First-principles data

[r2SCAN+SOC] CsVCl6 (space group C2/m): average volume per atom = 31.0 Å³ per atom
[PBEsol] B7NSb6 (space group I-4m2): average volume per atom = 16.1 Å³ per atom